AM05 predicts that a thin (110)-oriented layer of Cd1 S2 Zn1 (about 10 Å thick ({21-30} on the underlying hexagonal axes)) has a calculated Eg^dir of 1.761 eV. PBEsol predicts that a neutral Si vacancy in BaMg4Ge2Si [P4/mmm] (32-atom cell, from the pure elements) has an E_form of 1.71 eV. r2SCAN gives Ag3TeSeS2F [Cm] a mean interatomic distance between sulfur and its 4 nearest neighbouring atoms of 2.486 Å and a mean interatomic distance between selenium and its 4 nearest neighbouring atoms of 2.656 Å. HSE06 gives the As2 Fe1 Nb6(10-10) surface [P-62m] (6.1 Å film) a calculated electronic band gap of 0.00 eV. BEEF-vdW gives neutral antisite Ti on the Pt sublattice (TiPt) in Pt2 S2 Se4 Ti1 [P-3m1] (36-atom cell) (remark: doubtful: it relaxed to a cell whose proportions differ from the given one's by over 8%) a DOS within ~0.4 eV of EF of 0.408 states/eV per atom. r2SCAN+D3(BJ) gives Au1 Cu1 F5 [C2/c] a largest atomic spin magnetic moment of 0.771 μB. PBEsol gives As incorporated on the Sb sublattice (AsSb) (9-fold site) in Pd2 Sb1 [Cc] (1 in 12) a ΔE_sub of 0.24 eV. PBEsol predicts that the Ir1 Nb2 Pd1(1 1 0) surface [P4/mmm] (4.0 Å film) (remark: doubtful) has a DOS within ~0.2 eV of EF of 1.235 states/eV per atom. BEEF-vdW gives a neutral Nb interstitial (Nb_i) in C1 Hf1 In1 Nb1 [P-3m1] (32-atom cell) a DOS within ~0.4 eV of EF of 0.436 states/eV per atom. r2SCAN gives a neutral vanadium monovacancy (v_V) in O3 Ti1 V1 [R32] (40-atom cell, from the pure elements) an E_form of 2.52 eV. r2SCAN+SOC predicts that W incorporated on the Pt sublattice (WPt) in fluorite-type PtSn2 (1 in 8) has a DOS within ~0.4 eV of EF of 0.383 states/eV per atom. HSE06 gives the Cd3 Mg1 S6 Zn2(10-10) surface [P31m] (17.9 Å film) a calculated electronic band gap of 2.98 eV. r2SCAN gives a neutral Y monovacancy (VY) (site 1 of 3) in Al4 In1 Y5 [P4/mmm] (40-atom cell) a mean outward relaxation of the nearest neighbours around the defect of -0.428 Å and a largest displacement magnitude among host-lattice atoms of 0.429 Å. v2-sregTM predicts that the B12 Np1(0 0 1) surface [Fm-3m] (3.7 Å film) has a DOS within ~0.2 eV of EF of 0.499 states/eV per atom, a spin polarisation in the vicinity of the Fermi level of 19.04 % and a largest atomic spin magnetic moment of 3.420 μB. MACE-MPA-0 (machine-learned potential) predicts that Al1 Cu4 Ga3 Zr4 [P-43m] has an E_f of -0.31 eV/atom. r2SCAN predicts that LiIrBi2O6 [R3] has a DOS within ~0.4 eV of EF of 0.444 states/eV per atom. SCAN0 gives Al incorporated on the Ga sublattice (AlGa) (site 3 of 7) in Ga7 In1 P8 [R3m] (1 in 21) a calculated largest spacing between adjacent energy levels near the Fermi level of 2.830 eV and a calculated electronic gap between occupied and empty levels of 2.830 eV. r2SCAN gives the Ag1 Hf1 Zn1(11-20) surface [P-6m2] (6.8 Å film) a DOS within ~0.2 eV of EF of 0.905 states/eV per atom. HSE06 gives the (100) surface of GdTe2 [P4/nmm] (6.6 Å film) a calculated electronic band gap of 0.00 eV. PBEsol predicts that the (100) surface of CoVO4 [C2/m] (16.6 Å film) has a surface energy γ of 1.06 J m-2. HSE12 gives Sc substituting for Ba in Ba2LaRuO6 [R-3] (1 in 6) (remark: not the ground state) a calculated electronic gap between occupied and empty levels of 0.455 eV, a net μ_spin per cell of 8 μB and a largest atomic spin magnetic moment of 1.918 μB. HSE06 predicts that Cu incorporated on the Co sublattice (CuCo) in Co1 Pb3 Zr5 [P63/mcm] (1 in 4) has a DOS within ~0.4 eV of EF of 0.660 states/eV per atom. PBEsol gives Sn incorporated on the Ga sublattice (SnGa) (11-fold site) in Ga5 Y1 Zn1 [P4/mmm] (1 in 20) a ΔE_sub of 0.34 eV. PBEsol gives Al substituting for Si in La2Fe2GeSi [P4mm] (1 in 4) a DOS within ~0.4 eV of EF of 0.964 states/eV per atom. r2SCAN+D3(BJ) predicts that the Ag1 Ca2 N1(0 0 1) surface [Cmcm] (7.3 Å film) has a surface energy γ of 0.86 J m-2. PBE0 predicts that H incorporated on the O sublattice (H_O) (site 1 of 3) in Mg3 O8 V2 [Cmce] (1 in 16) (remark: doubtful) has a calculated largest spacing between adjacent energy levels near the Fermi level of 3.276 eV. As measured, undoped Mg3 O8 V2 (Cmce) has an optical gap of 3.85 eV (fundamental absorption boundary, optical absorption). HSE06 predicts that Si incorporated on the Al sublattice (SiAl) (site 2 of 3) in Al3 As8 Ga5 [R3m] (1 in 9) has a calculated largest spacing between adjacent energy levels near the Fermi level of 1.432 eV and a calculated electronic gap between occupied and empty levels of 0.000 eV. PBEsol gives As1 Ba3 [R-3m] a volume of 53.7 A^3/atom. LDA predicts that a neutral Sc monovacancy (VSc) (10-fold site) in In1 Ir2 Sc4 [R-3m] (49-atom cell) has a DOS within ~0.4 eV of EF of 0.681 states/eV per atom. TM predicts that CrMnFeNi5 [Immm] (remark: doubtful: it includes the strain energy of another functional's geometry) has a formation energy referenced to the I4/mmm phases of CrFe2Ni5 and CrMn2Ni5 of -40.14 meV atom⁻¹. r2SCAN gives the In5 Sr1 Y4(1 1 0) surface [P4/mmm] (5.3 Å film) a WF of 3.41 eV. TASK predicts that the Bi1 In1 Te2(11-20) surface [R3m] (8.8 Å film) has a VBM depth below vacuum of 4.56 eV.